First-principles data

r²SCAN+rVV10 gives a (10-10)-oriented surface of LiCuTe (P63mc) (alternative slab cut) a surface energy of 0.85 J/m².
r²SCAN+rVV10 gives BiNbSbSe6 (P21/m) a volume of 28.7 Å³ per atom.
DFT (r2SCAN) predicts that Y3Ni6N (Pmn21) has a formation energy of -0.58 eV per atom.
DFT (r2SCAN) gives Ti2B2C (P63/mmc) a density of 4.67 g/cm³, an energy above competing phases of 16 meV/atom, a cohesive energy of 6.92 eV/atom and a states at Fermi level of 0.11 per eV per atom.
In the lab, Cr5B3 (I4/mcm) shows a band gap of 0 eV (metallic, no gap). r²SCAN+DMFT at 600 K with a fixed double counting, paramagnetic gives Cr5B3 (I4/mcm) a paramagnet's gap by DMFT of 0.0 eV, a mass enhancement by DMFT of 1.25, an electronic heat capacity coefficient γ by DMFT, per formula unit of 15.5 mJ/(mol K²), a largest instantaneous local moment along one axis by DMFT of 1.87 μB and a paramagnet's largest lasting local moment along one axis by DMFT of 0.16 μB.
r²SCAN+rVV10 gives dibromine trioxide (P-1) a formation energy of 0.28 eV per atom.
DFT (r2SCAN) predicts that ScTi2CN2 (Immm) has a density of 4.87 g/cm³, an energy above competing phases of 73 meV/atom, a cohesive energy of 6.76 eV/atom and a states at Fermi level of 0.24 per eV per atom.
r²SCAN+rVV10 gives the (001) surface of Zn3SnGe2Sb2Te2 (I-4m2) an ionization energy of 4.57 eV.
DFT (r2SCAN) predicts that BeInBS4 (I-4) has a volume of 17.9 Å³ per atom.
r²SCAN+rVV10 gives AlHfF7 (P21/c) a volume of 11.3 Å³ per atom.
DFT (r2SCAN) predicts that Cu2C (P-3m1) has a magnetic moment of 0.00 μB per atom.
DFT (r2SCAN) predicts that Sc2InN3 (Amm2) has a magnetic moment of 0.00 μB per atom.
DFT (r2SCAN) gives Au2RuMoO6 (P1) a density of 8.54 g/cm³, an energy above competing phases of 56 meV/atom, a cohesive energy of 4.74 eV/atom and a states at Fermi level of 0.21 per eV per atom.
DFT (r2SCAN) gives Ca2MgMn2O2N2 (I4/mmm) a density of 4.03 g/cm³, an energy above competing phases of 240 meV/atom and a cohesive energy of 4.65 eV/atom.
r²SCAN+rVV10 predicts that Nb3As4 (I-43d) has a volume of 17.3 Å³ per atom.
r²SCAN+rVV10 predicts that Y3AlSb4 (R3m) has a density of 5.46 g/cm³, an energy above competing phases of 150 meV/atom, a cohesive energy of 4.46 eV/atom and a states at Fermi level of 0.26 per eV per atom.
r²SCAN+rVV10 gives FeGeS2 (Pnma) a volume of 20.1 Å³ per atom.
r²SCAN+rVV10 gives BiNb2O7 (P63/mmc) a formation energy of -2.21 eV per atom.
DFT (r2SCAN) predicts that Co5Ni2 (C2/m) has a largest atomic moment of 1.98 μB, a magnetisation of 1.65 T, a size of the spin polarisation at Fermi level of 67 % and a lead of parallel spins over the best other order of 109 meV per magnetic atom.
DFT (r2SCAN) predicts that a (001)-oriented surface of TcRu3 (Pmmn) has a surface energy of 2.99 J/m².
In the lab, Fe0.5Ni0.5 (alloy, Fm-3m) shows an ordered moment of 2.6 μB (for Fe, neutron diffraction and magnetometry). In the lab, FeNi (Fm-3m) shows a saturation magnetisation of 1.6 T (nominal composition, typical value). DFT (r2SCAN) gives L10 FeNi (P4/mmm) a largest atomic moment of 2.95 μB, a magnetisation of 1.84 T, a size of the spin polarisation at Fermi level of 55 % and a lead of parallel spins over the best other order of 136 meV per magnetic atom.
In the lab, MoO3 (Pnma) shows a density of 4.7 g/cm³ (given as relative density) and a cohesive energy of 2136 kJ/mol (orthorhombic, atomization energy at 0 K). r²SCAN+rVV10 predicts that alpha-molybdenum trioxide (Pnma) has a density of 4.83 g/cm³ and a cohesive energy of 5.71 eV/atom.
r²SCAN+rVV10 predicts that CsTaS3 (Cmc21) has a formation energy of -1.37 eV per atom.
DFT (r2SCAN) gives PbCuO2 (Imma) a bulk modulus of 96 GPa.